Calculated properties

Task: estimate the DFT (PBEsol) result for LiTaRuSi in F-43m.
Answer: elastic constant C44 138.5 GPa, Poisson's ratio (Hill average) 0.290, longitudinal speed of sound in a polycrystal 5.829 km/s, transverse speed of sound in a polycrystal 3.170 km/s and elastic Debye temperature 443.1 K

Q: What does DFT-LDA give for PtRhNiAl3 in P4mm (+1.2% uniaxial strain along [110])?
A: The density of states within about 0.2 eV of the Fermi level is 0.404 states/eV per atom.